Simulation summary

[r2SCAN+rVV10] NaCl-type AlN with 8.33% B and 8.33% Lu substitution on the cation sublattice, no applied stress, one SQS realization with cell contents Al40B4Lu4N48: volume per cation site = 17.57 Å³
[r2SCAN+rVV10] Zn/V co-substituted wurtzite AlN with cation-site fractions of 8.33% Zn and 4.17% V, fully relaxed, one Al42Zn4V2N48 SQS, lowest unconstrained polarization switching pathway found for 48 f.u.: volume per cation site (at the transition state) = 21.44 Å³, c/a ratio (at the transition state) = 1.612, calculated band gap (at the transition state) = 1.4 eV
[r2SCAN+rVV10] Pca2₁ HfO2 with 18.8% Ga on cation sites, compensated by vacancies on 4.69% of O sites, fully relaxed, one Hf26Ga6O61 SQS, lowest unconstrained polarization switching pathway found for 32 f.u.: volume per cation site (at the transition state) = 32.20 Å³, calculated band gap (at the transition state) = 3.9 eV
[r2SCAN+rVV10] polar orthorhombic (Pca21) HfO2 with Ce on 6.25% of the cation sites, stress-free, one quasi-random Hf30Ce2O64 cell, uniform polarization reversal through the tetragonal structure: volume per cation site (at the transition state) = 33.59 Å³, calculated band gap (at the transition state) = 2.6 eV
[r2SCAN+rVV10] polar orthorhombic (Pca21) ZrO2 with Lu on 3.12% of the cation sites and Nb on 3.12% of the cation sites, stress-free, one quasi-random Zr30LuNbO64 cell, uniform polarization reversal with oxygen crossing the cation planes, through Pbcm: volume per cation site (at the transition state) = 33.05 Å³, calculated band gap (at the transition state) = 3.7 eV
[r2SCAN+rVV10] ZrO2:Ti (Pca2₁, Ti on 6.25% of cation sites), (111) film, -2% biaxial strain, one Zr30Ti2O64 SQS: volume per cation site = 32.78 Å³, mean polar displacement of the anions from their fluorite sites = 0.306 Å, mean in-plane stress (positive if tensile) = -8.2 GPa
[r2SCAN+rVV10] Pca2₁ ZrO2 with 9.38% Mn on cation sites, compensated by vacancies on 4.69% of O sites, no applied stress, one SQS realization with cell contents Zr29Mn3O61 (remark: a more distorted form of the stress-free polar phase is lower): volume per cation site = 33.79 Å³, mean polar displacement of the anions from their fluorite sites = 0.228 Å, net spin moment of the cell (from a start with parallel spins) = 15 μB
[r2SCAN+rVV10] (Al,Ge):HfO2, tetragonal P42/nmc, 12.5% Al plus 6.25% Ge cation-site substitution with compensating vacancies on 3.12% of O sites, no applied stress, one SQS realization with cell contents Hf26Al4Ge2O62 (remark: the tetragonal cell is distorted, and is tetragonal only on average): volume per cation site = 32.27 Å³
[r2SCAN+rVV10] Pca2₁ ZrO2 with 3.12% Ni on cation sites, compensated by vacancies on 1.56% of O sites, fully relaxed at zero stress, one Zr31NiO63 special quasirandom structure, uniform switching path that exchanges the polar and spacer layers: volume per cation site (at the transition state) = 34.01 Å³, calculated band gap (at the transition state) = 2.5 eV
[r2SCAN+rVV10] wurtzite-structure Al0.67Sc0.33N with 2.08% of its cation sites occupied by La, zero stress, single Al31Sc16LaN48 SQS, homogeneous polarization switching via the nonpolar h-BN-like phase: volume per cation site (at the transition state) = 22.41 Å³, c/a ratio (at the transition state) = 1.287, calculated band gap (at the transition state) = 1.9 eV
[r2SCAN+rVV10] Pca2₁ Hf0.5Zr0.5O2 with 6.25% Y on cation sites, compensated by vacancies on 1.56% of O sites, film constrained in plane to the (111) net of the polar phase, biaxially strained by -2%, own lowest-energy orientation, alloy modeled by one Hf15Zr15Y2O63 SQS: volume per cation site = 33.16 Å³, mean in-plane stress (positive if tensile) = -7.8 GPa
[r2SCAN+rVV10] wurtzite AlN with Ca on 8.33% of the cation sites and Ti on 8.33% of the cation sites, (0001) film at +2% biaxial strain, one quasi-random Al40Ca4Ti4N48 cell: volume per cation site = 22.49 Å³, c/a ratio = 1.522, mean internal parameter u = 0.3928, mean in-plane stress (positive if tensile) = 7.1 GPa
[r2SCAN+rVV10] wurtzite-structure Al0.75Sc0.25N with 8.33% of its cation sites occupied by B, (0001) film, +3% biaxial strain, one Al32Sc12B4N48 SQS: volume per cation site = 22.62 Å³, c/a ratio = 1.451, mean internal parameter u = 0.4004, mean in-plane stress (positive if tensile) = 8.4 GPa
[r2SCAN+rVV10] Mg/Mo co-substituted wurtzite AlN with cation-site fractions of 12.5% Mg and 4.17% Mo, zero stress, single Al40Mg6Mo2N48 SQS, homogeneous polarization switching via the nonpolar h-BN-like phase: volume per cation site (at the transition state) = 20.37 Å³, c/a ratio (at the transition state) = 1.311, calculated band gap (at the transition state) = 0.7 eV
[r2SCAN+rVV10] wurtzite Al0.67Sc0.33N with Ga on 50% of the cation sites, stress-free, one quasi-random Ga24Sc16Al8N48 cell: volume per cation site = 24.10 Å³, c/a ratio = 1.567, mean internal parameter u = 0.3876
[r2SCAN+rVV10] Ca/Si co-substituted wurtzite Al0.67Sc0.33N with cation-site fractions of 4.17% Ca and 4.17% Si, fully relaxed, one Al28Sc16Si2Ca2N48 SQS, lowest unconstrained polarization switching pathway found for 48 f.u.: volume per cation site (at the transition state) = 23.81 Å³, c/a ratio (at the transition state) = 1.539, calculated band gap (at the transition state) = 3.0 eV
[r2SCAN+rVV10] zinc blende AlN with Lu on 25% of the cation sites, stress-free, one quasi-random Al36Lu12N48 cell: volume per cation site = 23.48 Å³
[r2SCAN+rVV10] Pca2₁ HfO2 with 6.25% Sc on cation sites, compensated by vacancies on 1.56% of O sites, fully relaxed at zero stress, one Hf30Sc2O63 special quasirandom structure, uniform switching path that exchanges the polar and spacer layers (remark: another path to the same state is lower): volume per cation site (at the transition state) = 35.20 Å³, calculated band gap (at the transition state) = 4.2 eV
[r2SCAN+rVV10] wurtzite-structure Al0.67Sc0.33N with 16.7% of its cation sites occupied by Ga, (0001) film, +3% biaxial strain, Al24Sc16Ga8N48 SQS cell, homogeneous polarization switching via the h-BN-like structure: volume per cation site (at the transition state) = 21.75 Å³, c/a ratio (at the transition state) = 1.315, calculated band gap (at the transition state) = 1.9 eV
[r2SCAN+rVV10] Al- and Nb-codoped o-HfO2 (Pca2₁), Al at 3.12% and Nb at 3.12% of the cation sublattice, fully relaxed, one Hf30AlNbO64 SQS, lowest unconstrained polarization switching pathway found for 32 f.u.: volume per cation site (at the transition state) = 33.08 Å³, calculated band gap (at the transition state) = 3.8 eV
[r2SCAN+rVV10] zinc blende AlN doped with 16.7% La on the cation sites, no applied stress, one SQS realization with cell contents Al40La8N48: volume per cation site = 23.64 Å³
[r2SCAN+rVV10] Pca2₁ ZrO2 with 6.25% Sc on cation sites, compensated by vacancies on 1.56% of O sites, (111) film, εxx = εyy = -1%, single SQS cell (Zr30Sc2O63), lowest unconstrained switching pathway found, 32 f.u. switched: volume per cation site (at the transition state) = 33.60 Å³, calculated band gap (at the transition state) = 4.2 eV
[r2SCAN+rVV10] P21/c Hf0.5Zr0.5O2 with 6.25% of the cations replaced by La, charge-balanced by O vacancies at 1.56% site concentration, film constrained in plane to the (001) net of the polar phase, biaxially strained by -1%, own lowest-energy orientation, alloy modeled by one Hf15Zr15La2O63 SQS: volume per cation site = 34.51 Å³, mean in-plane stress (positive if tensile) = -4.8 GPa
[r2SCAN+rVV10] polar orthorhombic (Pca21) HfO2 with Al on 12.5% of the cation sites and F on 6.25% of the anion sites, stress-free, one quasi-random Hf28Al4O60F4 cell, uniform polarization reversal through the tetragonal structure (remark: a more distorted form of the stress-free polar phase is lower; the tetragonal structure is distorted): volume per cation site (at the transition state) = 33.12 Å³, calculated band gap (at the transition state) = 4.9 eV